Simulation summary

Within HSE06, Rh on the Ba site in tetragonal barium titanate (remark: the perfect host is probably unstable at 0 K) is found to have a nearest-neighbor Rh-O distance (charge state 0) of 1.98 angstrom, an off-center distance of the Rh dopant, charge state 0 of 1.43 angstrom, a nearest-neighbor Rh-O distance (charge state -1) of 2.06 angstrom and an off-center distance of the Rh dopant, charge state -1 of 1.68 angstrom.